Calculated properties

## polar orthorhombic ZrO2, carbon substituting for zirconium (C_Zr)
r2SCAN results
C–O nearest-neighbour bond length for charge +4: 1.26 Å
off-center distance of the C dopant, charge state +4: 1.15 Å
C–O nearest-neighbour bond length for charge +3: 1.27 Å
off-center distance of the C dopant, charge state +3: 1.28 Å
C–O nearest-neighbour bond length for charge +1: 1.28 Å
off-center distance of the C dopant, charge state +1: 1.27 Å

## HfZrO4 (hafnium zirconium oxide) [P-1], carbon substituting for oxygen (C_O), ordered alloy, host site 2i (neighbors: 1 × Hf, 2 × Zr, 1 × O, ⟨d⟩ = 2.20 Å)
HSE06 results
C–O nearest-neighbour bond length for charge +6: 1.27 Å
off-center distance of the C dopant, charge state +6: 2.44 Å
C–O nearest-neighbour bond length for charge +4: 1.30 Å
off-center distance of the C dopant, charge state +4: 1.19 Å
C–O nearest-neighbour bond length for charge +3: 1.38 Å
off-center distance of the C dopant, charge state +3: 1.03 Å

## zircon-type HfSiO4, carbon substituting for silicon (C_Si)
HSE06 results
remark: this charge state isn't settled
C–O nearest-neighbour bond length for charge -2: 1.40 Å
off-center distance of the C dopant, charge state -2: 1.23 Å

## HfO2 (hafnium oxide) [P42/nmc], carbon interstitial (C_i)
DD-RSH-CAM results
C–O nearest-neighbour bond length for charge +4: 1.35 Å
C–O nearest-neighbour bond length for charge +2: 1.27 Å
C–O nearest-neighbour bond length for charge 0: 1.41 Å